First-principles data

| Crystal | Symmetry | System | Theory | Remark | Result |
|---|---|---|---|---|---|
| diamond cubic silicon | Fd-3m | zinc-platinum pair (ZnSi–PtSi) | HSE06 hybrid DFT | - | pairing energy (Fermi level at the valence band maximum, positive means attraction) 1.53 eV; pairing energy (Fermi level in the middle of the gap, positive means attraction) 1.71 eV; pairing energy (Fermi level at the conduction band minimum, positive means attraction) 0.53 eV; pairing energy (neutral pair from neutral constituents, positive means attraction) 1.96 eV |
| quartz (silica) | P3_221 | hydrogen-vacancy pair (H(i)–v(Si)) | HSE06 hybrid DFT | - | pairing energy ((v(Si)-H(i)) (q = +1) from v(Si) (q = 0) + H(i) (q = +1), positive means attraction) 1.84 eV; pairing energy ((v(Si)-H(i)) (q = 0) from v(Si) (q = -1) + H(i) (q = +1), positive means attraction) 3.83 eV |
| monoclinic HfO2 | P21/c | F on O's site next to Sr on Hf's site | PBE0 | - | pairing energy ((F(O)-Sr(Hf)) (q = -1) from F(O) (q = +1) + Sr(Hf) (q = -2), positive means attraction) 1.01 eV |
| sinoite (disilicon dinitride oxide) | - | hydrogen-phosphorus pair (H(i)–P(Si)) | HSE06 hybrid DFT | some electrons of P_Si–H_i(-4) may be the host's own; P_Si–H_i(-4) may not be converged; the host may rearrange around P_Si–H_i(-4); some electrons of P_Si(-3) may be the host's own | pairing energy ((P(Si)-H(i)) (q = -4) from P(Si) (q = -3) + H(i) (q = -1), positive means attraction) -0.18 eV |
| bixbyite In2O3 | Ia-3 | C on O's site next to Hf on In's site | r2SCAN meta-GGA | C_O–Hf_In(+7) may not be converged; C_O(+6) may not be converged | pairing energy ((C(O)-Hf(In)) (q = +7) from C(O) (q = +6) + Hf(In) (q = +1), positive means attraction) -2.18 eV |
| anatase TiO2 | I41/amd | N on O's site next to N on O's site | HSE06 hybrid DFT | the host may rearrange around N_O(+3); a level of N_O–N_O may be missing | pairing energy ((N(O)-N(O)) (q = +2) from N(O) (q = -1) + N(O) (q = +3), positive means attraction) 3.80 eV |
| wurtzite aluminum nitride | P6_3mc | zinc-silicon pair (ZnAl–SiAl) | HSE06 hybrid DFT | - | pairing energy ((Si(Al)-Zn(Al)) (q = +1) from Si(Al) (q = +1) + Zn(Al) (q = 0), positive means attraction) 0.18 eV; pairing energy ((Si(Al)-Zn(Al)) (q = 0) from Si(Al) (q = +1) + Zn(Al) (q = -1), positive means attraction) 0.65 eV |
| sphalerite zinc selenide | - | vacancy-nitrogen pair (VZn–NSe) | HSE06 hybrid DFT | N_Se–v_Zn can rearrange into a lower defect | pairing energy (Fermi level in the middle of the gap, positive means attraction) -0.43 eV; pairing energy (Fermi level at the conduction band minimum, positive means attraction) -1.61 eV |